Ti2PdPt (space group C2/m) by r2SCAN meta-GGA -> mean separation ⟨d⟩ between platinum and its 12 closest neighbors 2.794 Å, mean separation ⟨d⟩ between palladium and its 12 closest neighbors 2.797 Å
Ti5V7 (space group P-3m1) by HSE12s -> calculated bandgap energy 0.00 eV
La3PbC (space group Pm-3m) by MS-B86bl -> D(E) averaged from about 0.4 eV below to about 0.4 eV above E_F 0.544 states/eV per atom
Bi2Sb2S3Se3, neutral antisite S on the Bi sublattice (S_{Bi}) (3-fold site) in a sheet, 30-atom host supercell by r2SCAN meta-GGA -> total magnetic moment per cell 1 Bohr magnetons, highest spin moment of any atom 0.243 Bohr magnetons
Cu2HgSnSe2Te2 (space group C2), Br substituting for Se, 1 in 8 by DFT (PBEsol) -> substitutional energy 0.15 eV
EuZn11 (space group I4_1/amd), Au incorporated on the Zn sublattice (Au_{Zn}) (site 1 of 3), sublattice concentration 1/22 by r2SCAN meta-GGA -> substitutional energy -0.59 eV
sodium gallate, (010) film, t ≈ 7 Å, outermost Na atoms replaced with K by HISS -> EA 1.74 eV
MgHg2Zn2Te5 (space group I-4m2), Al substituting for Mg, 1 in 5 by rVV10 (remark: doubtful: it includes the strain energy of another functional's geometry) -> substitutional energy 1.19 eV
(10-10) tin arsenide surface (space group P6_3/mmc), 13.7 Å thick by r²SCAN+D3(BJ) -> work function 4.90 eV
(11-20) SrNiH6 surface (space group R-3m), 11.6 Å thick by HSE06 hybrid DFT -> surface energy γ 0.58 J m⁻²
Sr2Rh4Sn3Sb (space group C222), Al incorporated on the Sn sublattice (Al_{Sn}) (5-fold site), sublattice concentration 1/9 by DFT (PBEsol) -> substitutional energy -0.05 eV
Nb2Cu, (101) film, t ≈ 8 Å, outermost Cu atoms replaced with Ag by HSE06 hybrid DFT -> D(E) averaged from about 0.2 eV below to about 0.2 eV above E_F 0.778 states/eV per atom
ZrNi3Si2 (space group P6/mmm), Ti incorporated on the Zr sublattice (Ti_{Zr}), sublattice concentration 1/6 by r2SCAN meta-GGA -> cell parameter a 4.950 Å, cell length c 3.618 Å, ⟨d⟩ from the doped site to its 18 NNs 2.981 Å, relative change in volume per atom -0.762 %
LaScGa2 (space group P4/mmm), Li incorporated on the Ga sublattice (Li_{Ga}), dopant: Li, 12.5% by r2SCAN meta-GGA -> cell parameter a 3.544 Å, cell length c 7.172 Å, ⟨d⟩ from the doped site to its 13 NNs 3.243 Å, relative change in volume per atom 0.341 %
Ti2MoCo6Ni3 (space group R3m), neutral antisite Ni on the Co sublattice (Ni_{Co}) (next to 6 Co, 1 Mo, 2 Ni and 3 Ti), vs. pure elements, 36 atoms/cell by r2SCAN meta-GGA (remark: doubtful: it includes the strain energy of another functional's geometry) -> formation energy -1.56 eV
GeS2 (space group P42/nmc), Au substituting for Ge, 1 in 8 by r2SCAN meta-GGA -> calculated largest gap near E_F 0.592 eV, calculated E_gap (HOMO-LUMO) 0.000 eV; vs expt.: undoped GeS2 (phase not stated): band gap = 3.4 eV
V2Ir3Pt3 (space group P-6m2) by DFT (PBEsol) -> D(E) averaged from about 0.4 eV below to about 0.4 eV above E_F 0.851 states/eV per atom
V8Sn (space group I4/mmm), (101) surface, 11.5 Å film by r²SCAN+SOC -> D(E) averaged from about 0.2 eV below to about 0.2 eV above E_F 1.044 states/eV per atom
(001) CrIr4 surface (space group I4/m), 5.7 Å thick by DFT (PBEsol) -> work function 5.27 eV
SnGe2Si3N8 (space group R3m), neutral antisite Ge on the Si sublattice (Ge_{Si}), vs. pure elements, 28 atoms/cell by r2SCAN meta-GGA -> formation energy 2.61 eV
C40 VSi2 (space group P6222) by PBEsol+DMFT -> largest long-lived d-shell local moment in the paramagnetic state 0.240 Bohr magnetons, largest instantaneous d-electron local moment 1.831 Bohr magnetons, ratio of the quasiparticle effective mass to the band mass 1.224
(110) CaIn2SnBi2 surface (space group Pmc2_1), 4.2 Å thick by PET-MAD-S 1.6 (machine-learned potential) -> surface energy γ 0.37 J m⁻²
SrMg2Rh2 (space group I4/mmm), neutral missing Rh atom (V_{Rh}), 25-atom host supercell by optB88-vdW -> D(E) averaged from about 0.4 eV below to about 0.4 eV above E_F 0.459 states/eV per atom
Al2SSe2 (space group I41md), Cl substituting for S, 1 in 6 by DFT-LDA (remark: doubtful: it includes the strain energy of another functional's geometry) -> substitutional energy 1.07 eV
Sr3Au4Cu2 (space group C2/m) by r2SCAN meta-GGA -> cell parameter a 11.36 Å, unit-cell parameter b 4.534 Å, cell length c 8.897 Å, theoretical density 8.919 g/cm3, average distance from each atom to its closest neighbor 2.782 Å, conventional-cell β 106.9 deg
HfZrTa2Te8 (space group P-3m1), neutral missing Ta atom (V_{Ta}), vs. pure elements, 36 atoms/cell by r²SCAN+D3(BJ) -> formation energy 1.89 eV
(100) YScIn2N4 surface (space group I-4m2), 4.7 Å thick by r2SCAN meta-GGA -> IP 4.06 eV
(11-20) K5LiSb2 surface (space group R-3m), 11.9 Å thick by r2SCAN meta-GGA -> IP 2.83 eV
Pt5Se7Te3 (space group Cm), neutral antisite Te on the Se sublattice (Te_{Se}) (site 3 of 7), 45-atom host supercell by r²SCAN+D3(BJ) -> D(E) averaged from about 0.4 eV below to about 0.4 eV above E_F 0.299 states/eV per atom
Ca2Ni3O8 (space group C2/m) by DFT-LDA (remark: doubtful: it includes the strain energy of another functional's geometry) -> formation energy -1.74 eV/atom
V5Al3 (space group I4/mmm) by r2SCAN meta-GGA -> D(E) averaged from about 0.2 eV below to about 0.2 eV above E_F 0.775 states/eV per atom
ScZrP2 (space group R-3m), (11-20) surface, 3.7 Å film by DFT (PBEsol) -> surface energy γ 1.59 J m⁻²